First-principles data

- Pt12Si5(1 1 0) surface (space group I4/m, tetragonal), Pt termination above Si: r2SCAN work function Φ 5.1 eV
- Zr3NiIr2GaAl2 (space group Amm2), (011) surface, ending in Ga over ZrNiAl: r2SCAN work function Φ 4.3 eV
- Au2In(1 0 1) surface (space group I4/mmm, tetragonal), a half layer of In termination above Au: r2SCAN work function Φ 4.8 eV
- Remeika phase La3Rh4Sn13(1 1 0) surface, a half layer of Rh2Sn termination above 3 Sn: r2SCAN work function Φ 4.1 eV
- SrAuAl2(0 0 1) surface (space group Cmcm, orthorhombic), Al termination above SrAu: r2SCAN work function Φ 3.9 eV
- quadruple perovskite PrCu3Ru4O12(1 0 0) surface, Cu (out of PrCu3O4) termination above 2 O: r2SCAN work function Φ 4.3 eV
- TbGa (space group Cmcm), (010) surface, ending in Tb over Ga: r2SCAN work function Φ 3.0 eV
- Tm2Au2In(2 0 1) surface (space group P4/mbm, tetragonal), Au termination above Tm: r2SCAN work function Φ 3.6 eV
- L21 ScNi2Ga(1 1 1) surface, Sc termination above Ni: r2SCAN work function Φ 2.7 eV
- Y3Pd3InAl2 (space group Amm2), (011) surface, ending in half a plane of In over Pd: r2SCAN work function Φ 3.9 eV
- Ni2Fe3Sn(PO4)6(10-14) surface (space group R3, rhombohedral), 2 O termination above Fe2O2: r2SCAN work function Φ 7.3 eV
- Mg4NiPt3(1 0 1) surface (space group I4/mmm, tetragonal), a half layer of Ni termination above Mg: r2SCAN work function Φ 4.0 eV